{"formula": "SrTiO3–CaHfO3 perovskite superlattice with (111) orientation", "case": "2 and 2 cation planes in turn, stress-free, space group R3", "xc": "r²SCAN+rVV10", "remark": "not checked against measurements", "O weight at the valence band maximum (VBM)": 0.96, "Ti contribution to the conduction band minimum": 0.81, "Hf contribution to the conduction band minimum": 0.08, "O contribution to the conduction band minimum": 0.08}
{"formula": "Ruddlesden-Popper Sr2TiO4 with 1 Sn for Ti in 4 formula units", "case": "stress-free, space group P4/m", "xc": "r²SCAN+rVV10", "remark": "not checked against measurements", "O weight at the valence band maximum (VBM)": 0.98, "Ti contribution to the conduction band minimum": 0.95}